Computed values

quadruple perovskite CaCu3Mn4O12 (Im-3) | r2SCAN+U | magnetic moment 0.45 μB/atom